First-principles data

ScCuIn (P63/mmc), (11-20) surface, 9.0 Å film | GGA-PBEsol | WF: 4.35 eV
(11-20)-oriented FeCo3Pd2 surface (No. 156), slab thickness = 6.5 Å | GGA-PBEsol | WF: 4.63 eV
(11-20)-oriented BaPdZn2 surface (No. 160), slab thickness = 4.4 Å | r²SCAN | WF: 2.40 eV
LaNbPO (P4/nmm), (100) surface, 12.0 Å film | GGA-PBEsol | WF: 3.48 eV
(100)-oriented Ag4Zn3 surface (No. 139), slab thickness = 7.6 Å | HSE | WF: 3.96 eV
(100)-oriented TaMoO4 surface (No. 109), slab thickness = 3.4 Å | GGA-PBEsol | WF: 5.46 eV
(100)-oriented CaCo2Si2N surface (No. 139), slab thickness = 5.5 Å | r²SCAN | WF: 4.24 eV
Fe5Pt2PdNi2 (Pmmm), (110) surface, 6.4 Å film | GGA-PBEsol | WF: 5.06 eV